{"formula": "Li2YScSe2S2", "sg": "P2/m, monoclinic", "xc": "hybrid DFT (HSE06)", "calculated E_gap [eV]": 2.42}
{"formula": "Sr4SbPBr2", "sg": "I-4m2", "case": "at 4 GPa", "xc": "hybrid DFT (HSE06)", "calculated Eg (direct) [eV]": 1.475}
{"formula": "Lu2In2Se5S", "sg": "Cm, monoclinic", "xc": "rVV10", "formation energy from the elements [eV per atom]": -1.13}
{"formula": "AlSc4InN6", "sg": "P3m1, trigonal", "xc": "PET-OMAD-S (machine-learned potential)", "stiffness matrix element C44 [GPa]": 121.7, "Poisson's ratio (Voigt–Reuss–Hill average)": 0.220, "longitudinal acoustic velocity (polycrystalline average) [km/s]": 8.548, "S-wave velocity of the polycrystalline material [km/s]": 5.123, "elastic-constant Debye temperature TD [K]": 761.2}